DFT results

crystal, symmetry, case, method, remark, result
clean (10-10)-oriented AlN surface, -, "C atom (in C2H6N; bonded to 3 H and N; C-N 1.42 Å) of reacted W(NtBu)2(NMe2)2 (split into C10H24N3W (on Al and N) and C2H6N (on Al)), coverage = 0.59/nm2", PBEsol ΔSCF on r2SCAN+rVV10 geometries, "its lab check passed, but had no case like this; other products may be lower", "C 1s core ionization energy (relative to the vacuum level of the surface with no adsorbate, calibrated using one experimental peak) 290.49 eV"
hydrogen–oxygen-vacancy complex in the vicinity of the Ge(001)–GeO2 interface, -, "in the amorphous GeO2, 0.4 Å away from interface 1", DFT-HSE06, one site in one model; the passivant doesn't stay bonded at the defect; this method missed its lab check, isotropic 73Ge hyperfine parameter at the most spin-polarized atom in charge state 0 -227.9 MHz
otherwise Cl-terminated Ge(001)-(2×1), -, "reaction GeCl4(g) → GeCl3* + Cl* (dissociative adsorption) at the two atoms of one dimer (bare Ge and bare Ge), cell cross-section 2.56 nm² parallel to the surface", transition-state theory on r2SCAN+rVV10, this method missed its lab check on barriers, "log₁₀ of the rate of crossing the barrier from the gas, per free site, in s⁻¹, at p = 1 Torr and T = 300 °C 1.7; log₁₀ of the rate of crossing the barrier from the gas, per free site, in s⁻¹, at p = 1 Torr and T = 400 °C 1.7; log₁₀ of the rate of crossing the barrier from the gas, per free site, in s⁻¹, at p = 1 Torr and T = 500 °C 1.6; log10 k (s⁻¹) for barrier crossing from the adsorbed state, 300 °C 7.6; log10 k (s⁻¹) for barrier crossing from the adsorbed state, 400 °C 8.3; log10 k (s⁻¹) for barrier crossing from the adsorbed state, 500 °C 8.8"
CH3CH(CH3)OH* → CH3CH(CH2)OH* + H* on Mo(110) precovered with 10.7 CO/nm², -, 1.12 nm² of surface per periodic cell, r2SCAN+rVV10//rev-vdW-DF2, the same calculation in rev-vdW-DF2 missed its lab check on clean surfaces' barriers; it binds differently on the clean surface, "change in transition-state energy from the clean surface, with both energies relative to the gas 1.00 eV"
amorphous Ga-Zn oxide (Ga:Zn = 1:1), -, "Zn atom (neighbours O at 1.88, 1.93, 1.99 and 2.07 Å; nearest metal Zn at 2.63 Å), defect-free, quenched sample 3", HSE06 ΔSCF on r2SCAN geometries, not checked against measurements; a learned potential made the glass, Zn 2p core-level binding energy shift relative to the Zn average in the defect-free film 0.01 eV
cleavage of the Si–O bond by aqueous HF2⁻ in the SiH2(GeH3)-OH cluster model of SiGe, -, "3 additional explicit water molecules, 1 M etchant, associative mechanism", r2SCAN-D4/SMD//B3LYP-D4, this method missed its lab check, "G(reactant complex) − G(separated reactants) at 25 °C 13.2 kJ/mol; relative free energy ΔG of the adduct IM1 at 25 °C (separated reactants taken as zero) 32.5 kJ/mol; G_rel of the 2nd TS (2 H transfers, T = 25 °C, zero at isolated reactants) 33.0 kJ/mol; Gibbs energy ΔG of the 2nd intermediate (addition complex) relative to the infinitely separated reactants at 25 °C 16.0 kJ/mol; ΔG(separated reactants → product complex) at 25 °C -2.6 kJ/mol"
Si0.5Ge0.5(100)-(2×1) slab whose dimer atoms each carry one Cl, -, "Si atom (in H8NSi3; bonded to 2 H and N, and to Cl of the surface) of reacted trisilylamine (split into ClH8NSi3 (with Cl from the slab, with no bond to the surface) and H (on Ge)), coverage = 0.82/nm2", PBEsol ΔSCF on r2SCAN+rVV10 geometries, not checked against measurements; one random arrangement of the alloy; other products may be lower, Si 2p3/2 core-level shift with respect to gaseous SiH3(NSi2H6) (its Si bound to 3 H and N) -0.07 eV
nickel monosilicide, Pnma, "free-standing 1.28 nm thick (100) film, 20 atomic layers, Si termination top and bottom, bulk-truncated d_12(Si–Ni) = 0.87 Å, ordered O adatoms (5.4 nm⁻²) on the top face only, 300 K, I ∥ [001]", PBEsol on rescaled r2SCAN geometries, not checked against measurements, width-normalised ballistic conductance for a chemical potential shift of -0.2 eV 5.21 G₀/nm; width-normalised ballistic conductance for a chemical potential shift of -0.1 eV 5.22 G₀/nm; width-normalised ballistic conductance for a chemical potential shift of +0.1 eV 5.05 G₀/nm; width-normalised ballistic conductance for a chemical potential shift of +0.2 eV 4.97 G₀/nm
bare Ni(111) substrate, -, "ordered monolayer of the phosphonic acid C11H25O3P (R-PO(OH)2 → RPO3H* + ½ H2, R = undecyl), packing density 4.81 molecules/nm², 1 per supercell", optB88-vdW on rev-vdW-DF2 geometries, not checked against measurements; noisy by about 0.05 eV, Φ_bare 5.39 eV
monoclinic zirconium dioxide, P2_1/c, "silicon on the zirconium site neighboring the oxygen vacancy (Si_Zr–V_O), q = +1, S = 1/2, 3-fold coordinated O site with a mean Zr–O distance of 2.09 Å, approximate C1 symmetry", DD-PBE0 on HSE06 geometries, this charge is never the stable one, total spin population on the O atoms 0.31 electrons; total spin population on the Si atoms 0.01 electrons; total spin population on the Zr atoms 0.68 electrons
"fluorinated monoclinic HfO2(001), with 7.6 bridging F per nm²", -, "N atom (bonded to 2 C and Si) of intact adsorbed SiMe2(NMe2)2, coverage 0.95 per nm²", HSE06 ΔSCF on r2SCAN+rVV10 geometries, "its lab check passed, but had no case like this; one of several forms of this termination; the surface is metastable, as it has a lower form", "N 1s core ionization energy (relative to the vacuum level of the surface with no adsorbate, calibrated using one experimental peak) 404.16 eV"
molybdenum occupying one tungsten site in a single layer of 2H-WSe2 in vacuum with both in-plane lattice constants reduced by 2%, -, -, DFT-HSE06, "such sites, shapes and spins missed their lab check", "M_tot (spin only, q = 0) 0.0 Bohr magnetons; shortest Mo–Se bond length, charge state 0 2.50 Å; Bader net charge on molybdenum in charge state 0 1.00 e; M_tot (spin only, q = -1) 1 Bohr magnetons; shortest Mo–Se bond length, charge state -1 2.48 Å; Bader net charge on molybdenum in charge state -1 1.00 e"